First-principles data

| Formula | Space group | System | Functional | Result |
|---|---|---|---|---|
| NbSiC2 | P63mc | at 6 GPa | PBEsol | density of states at the Fermi level 0.444 states/eV per atom |
| Si-III | - | +1% biaxial strain in the (001) plane | PBE | lowest optical phonon at the zone centre (negative if imaginary) 154.5 cm⁻¹ |
| Ag3Ni2In | P-6m2 | +1% biaxial strain in the (0001) plane | r²SCAN | calculated band gap 0.00 eV |
| monoclinic LiFeS2O8 | C2/m, No. 12 | -1.5% biaxial strain in the (100) plane | PBEsol | lattice constant a 7.970 Å; lattice constant b 5.128 Å; lattice constant c 6.597 Å; density 3.143 g/cm³; mean distance to the nearest neighbour 1.559 Å; shortest distance from S to its first shell of neighbours 1.444 Å |
| trigonal CuBaGaF6 | P312, No. 149 | - | PET-MAD-S 1.6 (machine-learned potential) | elastic constant C44 13.38 GPa |
| trigonal Mg2Zn2S3Se | P3m1, No. 156 | +2.4% biaxial strain in the (10-10) plane | GW (G0W0@PBE) | calculated smallest direct gap 3.143 eV |
| trigonal GaAl2PAs2 | P3m1, No. 156 | -0.75% uniaxial strain along [0001] | PBEsol+D3 | electron effective mass 0.33 electron masses |
| orthorhombic Al3B5N8 | Pmm2, No. 25 | - | rev-vdW-DF2 | longest distance from B to its first shell of neighbours 1.611 Å |